| compound | system | theory | remark | result |
|---|---|---|---|---|
| amorphous In-Ga-Zn-O (In:Ga:Zn = 1:3:6) | Zn atom (with a share of the trapped electrons; neighbours O at 1.89, 2.04 and 2.14 Å; nearest metal Zn at 2.39 Å; 3.36 Å from the defect) at interstitial H (charge -1; as a hydroxyl; nearest metals Zn at 2.2 Å, Zn at 2.4 Å, Ga at 2.4 Å, Zn at 2.7 Å and Zn at 2.8 Å) | r²SCAN | such values missed their lab check; a learned potential made the glass; metals trap two of the electrons, and in HSE06 such forms are almost never as stable as charge +1; includes a lasting rearrangement of the glass; the sign means little, as η is near 1 | zinc-67 quadrupolar coupling C_Q -22.8 MHz; quadrupolar asymmetry parameter ηQ 0.93 |
| low-density a-InGaZnO4 model with ρ = 4.75 g·cm⁻³ | Zn atom (bonded to 3 O; 3.61 Å from the defect) at an O vacancy with one H 4.3 Å away (charge +1; as H on metal; the missing O was bonded to 2 In and 1 Ga; the metals nearest to the vacant site are Ga at 1.9 Å, In at 2.4 Å, In at 2.9 Å, Zn at 3.3 Å and Zn at 4.0 Å) | LAK on r2SCAN geometries | such values missed their lab check; a learned potential made the glass | zinc-67 quadrupolar coupling C_Q 49.2 MHz |
| amorphous ternary oxide containing indium and zinc in a mole ratio of 1 to 2 | Zn atom (bonded to 4 O at 1.96 to 2.05 Å), pristine, quenched model 3 | HSE06 on r2SCAN geometries | such values missed their lab check; a learned potential made the glass | zinc-67 quadrupolar coupling C_Q 12.0 MHz |
| amorphous ternary oxide containing gallium and zinc in a mole ratio of 1 to 1 | Zn atom (bonded to 4 O; 3.75 Å from the defect) at interstitial H (charge +1; as a hydroxyl; nearest metals Ga at 2.3 Å, Ga at 2.3 Å, Zn at 2.4 Å, Ga at 2.7 Å and Zn at 3.0 Å) | LAK on r2SCAN geometries | such values missed their lab check; a learned potential made the glass; includes a lasting rearrangement of the glass | zinc-67 quadrupolar coupling C_Q 20.3 MHz |
| amorphous ternary oxide containing indium and zinc in a mole ratio of 1 to 5 | Zn atom (bonded to 4 O; 3.27 Å from the defect) at an O vacancy holding two H (charge 0; as two H on metals; the missing O was bonded to 2 In and 2 Zn; nearest metals Zn at 2.1 Å, Zn at 2.1 Å, In at 2.2 Å, In at 2.8 Å and Zn at 3.2 Å) | r²SCAN | such values missed their lab check; a learned potential made the glass | zinc-67 quadrupolar coupling C_Q 19.3 MHz; quadrupolar asymmetry parameter ηQ 0.81 |
| amorphous In-Ga-Zn-O (In:Ga:Zn = 2:1:2) | Zn atom (bonded to 4 O at 1.93 to 2.18 Å), pristine, quenched model 5 | HSE06 on r2SCAN geometries | such values missed their lab check; a learned potential made the glass | zinc-67 quadrupolar coupling C_Q -19.6 MHz |
| amorphous ternary oxide containing gallium and zinc in a mole ratio of 1 to 2 | Zn atom (bonded to 5 O; 3.20 Å from the defect) at interstitial H (charge -1; as a hydroxyl; nearest metals Zn at 2.4 Å, Zn at 2.5 Å, Ga at 2.6 Å, Zn at 2.7 Å and Ga at 3.2 Å) | LAK on r2SCAN geometries | such values missed their lab check; a learned potential made the glass; the structure isn't a minimum in HSE06; metals trap two of the electrons, and in HSE06 such forms are almost never as stable as charge +1; includes a lasting rearrangement of the glass | zinc-67 quadrupolar coupling C_Q 10.8 MHz |
| amorphous Ga-Zn oxide (Ga:Zn = 1:5) | Zn atom (bonded to 4 O; 3.19 Å from the defect) at interstitial H (charge -1; as H on metal; nearest metals Zn at 1.7 Å, Zn at 1.7 Å, Ga at 2.9 Å, Zn at 3.2 Å and Zn at 3.2 Å) | r²SCAN | such values missed their lab check; a learned potential made the glass; usually not the lowest form at this charge | zinc-67 quadrupolar coupling C_Q 22.3 MHz; quadrupolar asymmetry parameter ηQ 0.32 |
| amorphous ternary oxide containing gallium and zinc in a mole ratio of 2 to 1 | Zn atom (bonded to 4 O and 1 H; to 3 O without the defect; 2.07 Å from the defect) at an O vacancy holding one H (charge +1; as H on metal; the missing O was bonded to 2 Ga and 1 Zn; nearest metals Ga at 2.1 Å, Zn at 2.4 Å, Ga at 2.5 Å, Ga at 2.6 Å and Zn at 3.2 Å) | r²SCAN | such values missed their lab check; a learned potential made the glass | zinc-67 quadrupolar coupling C_Q 37.1 MHz; quadrupolar asymmetry parameter ηQ 0.76 |
| amorphous ternary oxide containing indium and zinc in a mole ratio of 2 to 1 | Zn atom (bonded to 4 O; 3.20 Å from the defect) at interstitial H (charge -1; as a hydroxyl; nearest metals In at 2.6 Å, In at 2.8 Å, In at 2.8 Å, In at 2.8 Å and In at 3.2 Å) | r²SCAN | such values missed their lab check; a learned potential made the glass; it may ionize in a larger cell; metals trap two of the electrons, and in HSE06 such forms are almost never as stable as charge +1; includes a lasting rearrangement of the glass | zinc-67 quadrupolar coupling C_Q -15.2 MHz; quadrupolar asymmetry parameter ηQ 0.26 |
| amorphous In-Ga-Zn-O (In:Ga:Zn = 2:1:3) | Zn atom (bonded to 4 O; 2.36 Å from the defect) at interstitial H (charge +1; as a hydroxyl; nearest metals Zn at 2.4 Å, Zn at 2.5 Å, In at 2.5 Å, Ga at 2.7 Å and In at 2.7 Å) | r²SCAN | such values missed their lab check; a learned potential made the glass; includes a lasting rearrangement of the glass | zinc-67 quadrupolar coupling C_Q -20.6 MHz; quadrupolar asymmetry parameter ηQ 0.38 |
| amorphous In-Ga-Zn-O (In:Ga:Zn = 5:1:6) | Zn atom (bonded to 4 O at 1.89 to 2.07 Å), pristine, quenched model 7 | r²SCAN | such values missed their lab check; a learned potential made the glass | zinc-67 quadrupolar coupling C_Q -17.7 MHz; quadrupolar asymmetry parameter ηQ 0.77 |